First-principles data

LiNb2O5 (P1) by r2SCANh, of the electrons alone, at long wavelengths => optical refractive index 2.491, birefringence Δn 0.636
MnTe (F-43m), (100) slab by r2SCAN => E_surf 0.42 J m-2
D019 Mn3Ge by r2SCAN+DMFT at 600 K with a fixed double counting => visible light transmittance of a 10 nm metal film (DMFT) 23 %, energy gap of the paramagnetic phase in the DMFT optical-response calculation 0.0 eV, ∫σ_DMFT(ω)dω/∫σ_band(ω)dω for ħω below 0.5 eV 55 %, α_DMFT(λ = 5000 nm) 23.2 per μm, DMFT reflectance at 5000 nm 81 %, solar absorptance αs of a planar surface (DMFT) 41 %; vs experiment: Mn3Ge (phase not stated): band gap 0 eV (a metal, no gap)
LiAlSe2 (Pna2_1) by r2SCAN, static, by perturbation theory => directional maximum of static d_SHG for like polarizations 5.58 pm/V, powder d_eff in the static limit 3.45 pm/V
HfZrO (Pmn2_1), (111) slab by r2SCAN => E_surf 1.79 J m-2
CsSnS3 (P-1) by DD-r2SCANH with spin-orbit coupling => theoretical bandgap energy 3.75 eV; vs experiment: band gap 2.44 eV (triclinic)
Magnéli phase V4O7, temperature: 300 by Boltzmann equation in the hybrid HSE06 => average phonon broadening relative to mode frequency at 300 K from the BTE with the HSE06 hybrid functional 1.32 %, relative coherence contribution to the lattice thermal conductivity at 300 K (BTE, HSE06) 5.63 %
Cd2Si2SbAs3 (C2) by AMSET without the carriers' screening of phonons (r2SCAN's bands fitted to HSE06's, with spin-orbit coupling) => electron mobility at 300 K (AMSET) 2012 cm² V⁻¹ s⁻¹, (S²σ)_max (n-type, T = 300 K, AMSET) 8.0 μW/(cm K²), thermoelectric power from AMSET for 10¹⁹ electrons/cm³ at 300 K -74 μV/K, maximum n-type thermoelectric figure of merit at 300 K for an assumed κL 0.21, electron mobility μe at 300 K along the second-highest-mobility axis (AMSET) 1873 cm² V⁻¹ s⁻¹, Fröhlich scattering rate for electrons in the pristine material at 300 K 8.2 per ps